Simulation summary

With ωB97M-V/SMD//B3LYP-D4 with 12 explicit outer waters, we obtain for [WF5(OH)]− in water (octahedral, spin multiplicity 2) (remark: a species often fell apart among outer waters) a total intrinsic atomic orbital (IAO) charge on the outer waters of -0.14 e.